Calculations on Al3NiCoRu [P4mm, no. 99] with r2SCAN meta-GGA yield a phonon resistivity ρ_ph perpendicular to c at T = 300 K of 8.732 μΩ·cm, a c-axis ρ_e-ph at 300 K of 9.547 μΩ·cm, an EPC constant λ of 0.147 and an electronic mean free path ℓ at 300 K of 23.86 nm. Calculations on Cu3Sr [R-3m, no. 166] with r2SCAN meta-GGA yield a phonon resistivity ρ_ph perpendicular to c at T = 300 K of 6.246 μΩ·cm, a c-axis ρ_e-ph at 300 K of 41.15 μΩ·cm, an EPC constant λ of 0.216 and an electronic mean free path ℓ at 300 K of 17.48 nm. With r2SCAN meta-GGA, we obtain for Ga2Au2HfBa [P-6m2, no. 187] a phonon resistivity ρ_ph perpendicular to c at T = 300 K of 43.99 μΩ·cm, a c-axis ρ_e-ph at 300 K of 145.7 μΩ·cm, an EPC constant λ of 0.385 and an electronic mean free path ℓ at 300 K of 5.154 nm. With DFT (PBEsol), we obtain for LaCaS2 [R-3m, no. 166] (lattice parameters set to CaYS2 values) a phonon resistivity ρ_ph perpendicular to c at T = 300 K of 18.35 μΩ·cm, a c-axis ρ_e-ph at 300 K of 21.31 μΩ·cm, an EPC constant λ of 0.298 and an electronic mean free path ℓ at 300 K of 9.126 nm. Calculations on PtRu [P-3m1, no. 164] with DFT (PBEsol) yield a phonon resistivity ρ_ph perpendicular to c at T = 300 K of 12.27 μΩ·cm, a c-axis ρ_e-ph at 300 K of 23.40 μΩ·cm, an EPC constant λ of 0.716 and an electronic mean free path ℓ at 300 K of 4.236 nm. With r2SCAN meta-GGA, we obtain for GaRhSr2 [R3m, no. 160] a phonon resistivity ρ_ph perpendicular to c at T = 300 K of 17.72 μΩ·cm, a c-axis ρ_e-ph at 300 K of 39.02 μΩ·cm, an EPC constant λ of 0.298 and an electronic mean free path ℓ at 300 K of 10.01 nm. Calculations on YTaSb [P4/nmm] (on the lattice of YHfSb) with DFT (PBEsol) yield a phonon resistivity ρ_ph perpendicular to c at T = 300 K of 27.50 μΩ·cm, a c-axis ρ_e-ph at 300 K of 57.16 μΩ·cm, an EPC constant λ of 0.308 and an electronic mean free path ℓ at 300 K of 6.012 nm. With DFT (PBEsol), we obtain for AgPd5 [P4/mmm, no. 123] a phonon resistivity ρ_ph perpendicular to c at T = 300 K of 11.18 μΩ·cm, a c-axis ρ_e-ph at 300 K of 15.16 μΩ·cm, an EPC constant λ of 0.292 and an electronic mean free path ℓ at 300 K of 9.049 nm. With r2SCAN meta-GGA, we obtain for Zr2CB [P4mm] a phonon resistivity ρ_ph perpendicular to c at T = 300 K of 9.967 μΩ·cm, a c-axis ρ_e-ph at 300 K of 27.25 μΩ·cm, an EPC constant λ of 0.322 and an electronic mean free path ℓ at 300 K of 11.17 nm. Calculations on Co2ZrSi2 [I4/mmm, no. 139] with r2SCAN meta-GGA yield a phonon resistivity ρ_ph perpendicular to c at T = 300 K of 17.56 μΩ·cm, a c-axis ρ_e-ph at 300 K of 7.486 μΩ·cm, an EPC constant λ of 0.212 and an electronic mean free path ℓ at 300 K of 11.32 nm. Calculations on CuZnLaCa [P3m1, no. 156] with r2SCAN meta-GGA yield a phonon resistivity ρ_ph perpendicular to c at T = 300 K of 94.27 μΩ·cm, a c-axis ρ_e-ph at 300 K of 60.26 μΩ·cm, an EPC constant λ of 0.334 and an electronic mean free path ℓ at 300 K of 5.127 nm. Calculations on Nb3Cu2Al [P4/mmm] with r2SCAN meta-GGA yield a phonon resistivity ρ_ph perpendicular to c at T = 300 K of 14.02 μΩ·cm, a c-axis ρ_e-ph at 300 K of 77.07 μΩ·cm, an EPC constant λ of 0.443 and an electronic mean free path ℓ at 300 K of 6.240 nm. With r2SCAN meta-GGA, we obtain for Nb2CN [P6_3/mmc, no. 194] a phonon resistivity ρ_ph perpendicular to c at T = 300 K of 36.06 μΩ·cm, a c-axis ρ_e-ph at 300 K of 21.86 μΩ·cm, an EPC constant λ of 0.863 and an electronic mean free path ℓ at 300 K of 3.385 nm. With r2SCAN meta-GGA, we obtain for LaAl2SiSn [P3m1, no. 156] a phonon resistivity ρ_ph perpendicular to c at T = 300 K of 26.72 μΩ·cm, a c-axis ρ_e-ph at 300 K of 251.1 μΩ·cm, an EPC constant λ of 0.512 and an electronic mean free path ℓ at 300 K of 5.615 nm. Calculations on Zn3SrSi [I4mm, no. 107] with r2SCAN meta-GGA yield a phonon resistivity ρ_ph perpendicular to c at T = 300 K of 14.97 μΩ·cm, a c-axis ρ_e-ph at 300 K of 15.44 μΩ·cm, an EPC constant λ of 0.387 and an electronic mean free path ℓ at 300 K of 10.12 nm. With DFT (PBEsol), we obtain for Sn5Mg [R32, no. 155] a phonon resistivity ρ_ph perpendicular to c at T = 300 K of 25.70 μΩ·cm, a c-axis ρ_e-ph at 300 K of 31.60 μΩ·cm, an EPC constant λ of 1.402 and an electronic mean free path ℓ at 300 K of 3.659 nm. With r2SCAN meta-GGA, we obtain for Hf4C2SbTe [P-6m2] a phonon resistivity ρ_ph perpendicular to c at T = 300 K of 22.20 μΩ·cm, a c-axis ρ_e-ph at 300 K of 48.54 μΩ·cm, an EPC constant λ of 0.381 and an electronic mean free path ℓ at 300 K of 8.970 nm. With DFT (PBEsol), we obtain for Ru2LaSiP [I4mm, no. 107] a phonon resistivity ρ_ph perpendicular to c at T = 300 K of 36.17 μΩ·cm, a c-axis ρ_e-ph at 300 K of 12.27 μΩ·cm, an EPC constant λ of 0.336 and an electronic mean free path ℓ at 300 K of 7.520 nm. With r2SCAN meta-GGA, we obtain for discandium carbide [P6_3mc, no. 186] (remark: doubtful) a phonon resistivity ρ_ph perpendicular to c at T = 300 K of 36.35 μΩ·cm, a c-axis ρ_e-ph at 300 K of 170.7 μΩ·cm, an EPC constant λ of 0.225 and an electronic mean free path ℓ at 300 K of 4.960 nm. Calculations on AgCu5Si [P4/mmm, no. 123] (lattice parameters set to Pd5AgSi values) with DFT (PBEsol) yield a phonon resistivity ρ_ph perpendicular to c at T = 300 K of 12.37 μΩ·cm, a c-axis ρ_e-ph at 300 K of 12.80 μΩ·cm, an EPC constant λ of 0.515 and an electronic mean free path ℓ at 300 K of 7.829 nm. Calculations on HfV3Ga2C2 [P3m1] with r2SCAN meta-GGA yield a phonon resistivity ρ_ph perpendicular to c at T = 300 K of 40.38 μΩ·cm, a c-axis ρ_e-ph at 300 K of 69.55 μΩ·cm, an EPC constant λ of 0.398 and an electronic mean free path ℓ at 300 K of 4.227 nm. With DFT (PBEsol), we obtain for ScRhPt2 [P4/mmm] (on the lattice of ScRhAu2) a phonon resistivity ρ_ph perpendicular to c at T = 300 K of 15.94 μΩ·cm, a c-axis ρ_e-ph at 300 K of 17.10 μΩ·cm, an EPC constant λ of 0.405 and an electronic mean free path ℓ at 300 K of 5.657 nm. Calculations on InNb3 [P4/mmm, no. 123] with DFT (PBEsol) yield a phonon resistivity ρ_ph perpendicular to c at T = 300 K of 22.33 μΩ·cm, a c-axis ρ_e-ph at 300 K of 35.58 μΩ·cm, an EPC constant λ of 0.358 and an electronic mean free path ℓ at 300 K of 6.167 nm. Calculations on GaAuCaBa [R3m, no. 160] (lattice parameters set to BaCaIrGa values) with DFT (PBEsol) yield a phonon resistivity ρ_ph perpendicular to c at T = 300 K of 87.12 μΩ·cm, a c-axis ρ_e-ph at 300 K of 102.9 μΩ·cm, an EPC constant λ of 0.653 and an electronic mean free path ℓ at 300 K of 2.770 nm. With DFT (PBEsol), we obtain for AlB [R3m, no. 160] a phonon resistivity ρ_ph perpendicular to c at T = 300 K of 7.320 μΩ·cm, a c-axis ρ_e-ph at 300 K of 7.335 μΩ·cm, an EPC constant λ of 0.530 and an electronic mean free path ℓ at 300 K of 13.96 nm. Calculations on GaTi4SiN2 [P-6m2, no. 187] with r2SCAN meta-GGA yield a phonon resistivity ρ_ph perpendicular to c at T = 300 K of 22.99 μΩ·cm, a c-axis ρ_e-ph at 300 K of 50.68 μΩ·cm, an EPC constant λ of 0.409 and an electronic mean free path ℓ at 300 K of 5.076 nm. Calculations on TaTiC2 [P4mm, no. 99] with DFT (PBEsol) yield a phonon resistivity ρ_ph perpendicular to c at T = 300 K of 16.36 μΩ·cm, a c-axis ρ_e-ph at 300 K of 15.21 μΩ·cm, an EPC constant λ of 0.501 and an electronic mean free path ℓ at 300 K of 6.465 nm. Calculations on RhIrW2 [P4/mmm, no. 123] with r2SCAN meta-GGA yield a phonon resistivity ρ_ph perpendicular to c at T = 300 K of 7.560 μΩ·cm, a c-axis ρ_e-ph at 300 K of 9.653 μΩ·cm, an EPC constant λ of 0.352 and an electronic mean free path ℓ at 300 K of 12.65 nm. With r2SCAN meta-GGA, we obtain for Al4Ti2Ta [I4/mmm, no. 139] a phonon resistivity ρ_ph perpendicular to c at T = 300 K of 64.15 μΩ·cm, a c-axis ρ_e-ph at 300 K of 23.84 μΩ·cm, an EPC constant λ of 0.356 and an electronic mean free path ℓ at 300 K of 4.882 nm. Measurements on Ag (Fm-3m) find a resistivity of 1.62 μΩ cm (300 K, conductivity) and an electron–phonon coupling constant of 0.1 (point-contact (transport-like) lambda, free-electron model, point-contact spectroscopy). Measurements on Ag (fcc, Fm-3m) find a resistivity of 1.62 μΩ cm (293 K). With DFT (PBEsol), we obtain for silver [R-3m, no. 166] a phonon resistivity ρ_ph perpendicular to c at T = 300 K of 1.990 μΩ·cm, a c-axis ρ_e-ph at 300 K of 1.880 μΩ·cm, an EPC constant λ of 0.142 and an electronic mean free path ℓ at 300 K of 45.50 nm. Calculations on BaY [P-3m1] with DFT (PBEsol) yield a phonon resistivity ρ_ph perpendicular to c at T = 300 K of 102.3 μΩ·cm, a c-axis ρ_e-ph at 300 K of 101.2 μΩ·cm, an EPC constant λ of 0.645 and an electronic mean free path ℓ at 300 K of 2.631 nm. Calculations on VTiB4 [P6/mmm, no. 191] with r2SCAN meta-GGA yield a phonon resistivity ρ_ph perpendicular to c at T = 300 K of 7.658 μΩ·cm, a c-axis ρ_e-ph at 300 K of 8.943 μΩ·cm, an EPC constant λ of 0.301 and an electronic mean free path ℓ at 300 K of 12.15 nm.